Computed values

| compound | symmetry | functional | result |
|---|---|---|---|
| C18H24O2 | P-1 | r²SCAN+rVV10 | conduction-band density-of-states effective mass 3.1 m₀; N_c at 300 K 1.4e+20 cm^-3; energy separation between the two lowest conduction bands 0.49 eV; hole effective mass m_p* 3.3 m₀; density of states effective mass of holes 5.1 m₀; N_V (300 K) 2.9e+20 cm^-3 |
| AgP₂ | #14 | r2SCAN | conduction-band density-of-states effective mass 0.70 m₀; N_c at 300 K 1.5e+19 cm^-3; energy separation between the two lowest conduction bands 0.27 eV; hole effective mass m_p* 0.36 m₀; density of states effective mass of holes 0.50 m₀; N_V (300 K) 8.8e+18 cm^-3 |
| C₁₀H₆F₄O₄ | #14 | r²SCAN+rVV10 | conduction-band density-of-states effective mass 11 m₀; N_c at 300 K 8.9e+20 cm^-3; energy separation between the two lowest conduction bands 0.00 eV; hole effective mass m_p* 9.1 m₀; density of states effective mass of holes 13 m₀; N_V (300 K) 1.2e+21 cm^-3 |
| KLiPa₂S₆ | #146 | r²SCAN+rVV10 | conduction-band density-of-states effective mass 26 m₀; N_c at 300 K 3.3e+21 cm^-3; energy separation between the two lowest conduction bands 0.00 eV; hole effective mass m_p* 3.0 m₀; density of states effective mass of holes 7.1 m₀; N_V (300 K) 4.8e+20 cm^-3 |
| CaAgScTe₃ | #11 | r²SCAN+rVV10 | conduction-band density-of-states effective mass 0.59 m₀; N_c at 300 K 1.1e+19 cm^-3; energy separation between the two lowest conduction bands 0.20 eV; hole effective mass m_p* 0.37 m₀; density of states effective mass of holes 0.57 m₀; N_V (300 K) 1.1e+19 cm^-3 |
| CaPtGeO₆ | #163 | r2SCAN | conduction-band density-of-states effective mass 16 m₀; N_c at 300 K 1.5e+21 cm^-3; energy separation to the next conduction band of the same spin 0.00 eV; hole effective mass m_p* 1.5 m₀; density of states effective mass of holes 3.5 m₀; N_V (300 K) 1.7e+20 cm^-3 |
| Fr₃Na₂F₅ | #139 | r2SCAN | conduction-band density-of-states effective mass 0.38 m₀; N_c at 300 K 5.9e+18 cm^-3; energy separation between the two lowest conduction bands 0.98 eV; hole effective mass m_p* 2.0 m₀; density of states effective mass of holes 6.2 m₀; N_V (300 K) 3.9e+20 cm^-3 |
| NaCuRhF₆ | #102 | r2SCAN | conduction-band density-of-states effective mass 9.6 m₀; N_c at 300 K 7.5e+20 cm^-3; energy separation to the next conduction band of the same spin 0.00 eV; hole effective mass m_p* 11 m₀; density of states effective mass of holes 14 m₀; N_V (300 K) 1.3e+21 cm^-3 |
| (NH₄)₂PtCl₆ | #225 | r²SCAN+rVV10 | conduction-band density-of-states effective mass 1.3 m₀; N_c at 300 K 3.8e+19 cm^-3; energy separation between the two lowest conduction bands 0.94 eV; hole effective mass m_p* 2.7 m₀; density of states effective mass of holes 12 m₀; N_V (300 K) 1.1e+21 cm^-3 |
| Ag₃Hf₂F₁₄ | #2 | r2SCAN | conduction-band density-of-states effective mass 6.1 m₀; N_c at 300 K 3.8e+20 cm^-3; energy separation to the next conduction band of the same spin 0.07 eV; hole effective mass m_p* 8.4 m₀; density of states effective mass of holes 5.9 m₀; N_V (300 K) 3.6e+20 cm^-3 |
| TlCrH₂Cl₈ | #2 | r²SCAN+U+rVV10 | conduction-band density-of-states effective mass 1.2 m₀; N_c at 300 K 3.1e+19 cm^-3; energy separation to the next conduction band of the same spin 0.39 eV; hole effective mass m_p* 10 m₀; density of states effective mass of holes 8.1 m₀; N_V (300 K) 5.8e+20 cm^-3 |
| Zn₃(PO₄)₂ | #14 | r2SCAN | conduction-band density-of-states effective mass 0.42 m₀; N_c at 300 K 6.9e+18 cm^-3; energy separation between the two lowest conduction bands 2.01 eV; hole effective mass m_p* 1.6 m₀; density of states effective mass of holes 1.7 m₀; N_V (300 K) 5.5e+19 cm^-3 |
| Ca₂AsI | #166 | r²SCAN+rVV10 | conduction-band density-of-states effective mass 1.1 m₀; N_c at 300 K 2.9e+19 cm^-3; energy separation between the two lowest conduction bands 1.31 eV; hole effective mass m_p* 1.7 m₀; density of states effective mass of holes 2.4 m₀; N_V (300 K) 9.6e+19 cm^-3 |
| La₂Te₃ | #62 | r²SCAN+rVV10 | conduction-band density-of-states effective mass 0.47 m₀; N_c at 300 K 8e+18 cm^-3; energy separation between the two lowest conduction bands 0.54 eV; hole effective mass m_p* 0.64 m₀; density of states effective mass of holes 0.77 m₀; N_V (300 K) 1.7e+19 cm^-3 |
| RbKSn₂As₂ | #156 | r²SCAN+rVV10 | conduction-band density-of-states effective mass 0.12 m₀; N_c at 300 K 1e+18 cm^-3; energy separation between the two lowest conduction bands 0.57 eV; hole effective mass m_p* 0.39 m₀; density of states effective mass of holes 1.1 m₀; N_V (300 K) 3.1e+19 cm^-3 |
| IrSbAs | #14 | r2SCAN | conduction-band density-of-states effective mass 1.9 m₀; N_c at 300 K 6.6e+19 cm^-3; energy separation between the two lowest conduction bands 0.00 eV; hole effective mass m_p* 0.32 m₀; density of states effective mass of holes 0.42 m₀; N_V (300 K) 6.8e+18 cm^-3 |
| AgNO₃ | #167 | r2SCAN | conduction-band density-of-states effective mass 4.4 m₀; N_c at 300 K 2.3e+20 cm^-3; energy separation between the two lowest conduction bands 0.00 eV; hole effective mass m_p* 3.1 m₀; density of states effective mass of holes 6.6 m₀; N_V (300 K) 4.3e+20 cm^-3 |
| C9H6Cl4N4O2 | P-1 | r²SCAN+rVV10 | conduction-band density-of-states effective mass 4.8 m₀; N_c at 300 K 2.7e+20 cm^-3; energy separation between the two lowest conduction bands 0.02 eV; hole effective mass m_p* 5.8 m₀; density of states effective mass of holes 5.7 m₀; N_V (300 K) 3.5e+20 cm^-3 |
| HfTiGe₂O₈ | #119 | r2SCAN | conduction-band density-of-states effective mass 9.0 m₀; N_c at 300 K 6.8e+20 cm^-3; energy separation between the two lowest conduction bands 0.28 eV; hole effective mass m_p* 2.2 m₀; density of states effective mass of holes 4.7 m₀; N_V (300 K) 2.5e+20 cm^-3 |
| La₂ThPN₅ | #140 | r2SCAN | conduction-band density-of-states effective mass 2.1 m₀; N_c at 300 K 7.4e+19 cm^-3; energy separation between the two lowest conduction bands 0.48 eV; hole effective mass m_p* 0.89 m₀; density of states effective mass of holes 2.9 m₀; N_V (300 K) 1.3e+20 cm^-3 |
| Rb₆IBr₅ | #12 | r²SCAN+rVV10 | conduction-band density-of-states effective mass 0.37 m₀; N_c at 300 K 5.7e+18 cm^-3; energy separation between the two lowest conduction bands 1.76 eV; hole effective mass m_p* 9.6 m₀; density of states effective mass of holes 8.4 m₀; N_V (300 K) 6.1e+20 cm^-3 |
| YCuSnTe3 | Cmcm | r²SCAN+rVV10 | conduction-band density-of-states effective mass 1.1 m₀; N_c at 300 K 2.9e+19 cm^-3; energy separation between the two lowest conduction bands 0.30 eV; hole effective mass m_p* 0.61 m₀; density of states effective mass of holes 1.7 m₀; N_V (300 K) 5.8e+19 cm^-3 |
| C₁₅H₁₅F₃O | #4 | r²SCAN+rVV10 | conduction-band density-of-states effective mass 8.8 m₀; N_c at 300 K 6.5e+20 cm^-3; energy separation between the two lowest conduction bands 0.00 eV; hole effective mass m_p* 16 m₀; density of states effective mass of holes 17 m₀; N_V (300 K) 1.8e+21 cm^-3 |
| RbSrBiBr6 | P-31c | r²SCAN+rVV10 | conduction-band density-of-states effective mass 13 m₀; N_c at 300 K 1.2e+21 cm^-3; energy separation between the two lowest conduction bands 0.00 eV; hole effective mass m_p* 18 m₀; density of states effective mass of holes 18 m₀; N_V (300 K) 1.9e+21 cm^-3 |